DFT results

formula	space group	case	theory	remark	barrier to splitting adsorbed H2 in r2SCAN [eV]	transition-state energy for splitting H2 in r2SCAN [eV]	energy of H2's fragments side by side in r2SCAN [eV]
MoNiP$_2$	P6$_3$/mmc, hexagonal	(0001) surface plane	DFT-r2SCAN	on (0001), next to Ni	0.31	-0.55	-0.67